First-principles data

1. Cd2GeON2 in Cc, No. 9: derived from HSE06 and from an estimate of the branch point (r2SCAN) EBP − E_CBM (shifted) 0.55 eV